Calculated properties

Ca3AgGa2 (Cmmm) by r²SCAN (remark: metallic, and in good metals electrons carry most of the heat) -> bulk over shear modulus 1.83, longitudinal sound speed 4.18 km/s, transverse sound speed 2.35 km/s, mean sound speed 2.61 km/s, Debye temperature 268 K, minimum lattice thermal conductivity 0.59 W/(m K)
C₃₀H₂₂Fe₂N₄O₄ (P1̄) by r2SCAN+rVV10 shifted to the HSE06 gap -> refractive index at long wavelengths 1.79, electronic permittivity 3.22, refractive index at 589 nm 1.83, birefringence at long wavelengths 0.248, birefringence at 589 nm 0.268, Abbe number 33
Zn₃MnSe₄ (P4̄3m) by r²SCAN -> formation energy -0.8 eV per atom
Cs₂BaBe₂F₈ (R3̄m) by r2SCAN + spin-orbit coupling -> valence spin splitting 0.00 meV, valence spin splitting coefficient α 0.00 eV Å, conduction spin splitting 0.00 meV, conduction spin splitting coefficient α 0.00 eV Å
Ce₂MnO₂S₂ (C2/m) by r²SCAN -> mean electron effective mass 1.50 electron masses
RuZnGe₄ (I4/mcm) by r²SCAN -> bulk modulus 118 GPa
CaRhSn (P4/nmm) by r²SCAN -> wavelength (dip in reflectance) 490 nm, reflectance (dip in reflectance) 43 %
lithium hexatitanate (C2/m) by r²SCAN -> bulk over shear modulus 3.42, longitudinal sound speed 7.77 km/s, transverse sound speed 3.57 km/s, mean sound speed 4.02 km/s, Debye temperature 517 K, minimum lattice thermal conductivity 1.5 W/(m K)
Pd₈Zn₂In (Immm) by r²SCAN -> interband ε2 (0.5 eV) 73, interband ε2 (0.75 eV) 48, interband ε2 (1 eV) 34, interband ε2 (1.25 eV) 30, interband ε2 (1.5 eV) 27, interband ε2 (2 eV) 20
VNi₂Rh₆ (C2/m) by r²SCAN -> electrons per atom (filled shells, V 3d) 3.8, band centre from the Fermi level (filled shells, V 3d) -2.37 eV, electrons per atom (filled shells, Ni 3d) 8.7, band centre from the Fermi level (filled shells, Ni 3d) -2.00 eV, electrons per atom (filled shells, Rh 4d) 8.2, band centre from the Fermi level (filled shells, Rh 4d) -3.06 eV
Tl₄TeBr₂ (I4̄2d) by r2SCAN+rVV10 -> nearest neighbours (Tl–Br) 3.24 Å, nearest neighbours (Tl–Te) 3.29 Å
WCrAl (P3m1) by r²SCAN -> largest spin moment within a sphere 2.03 μB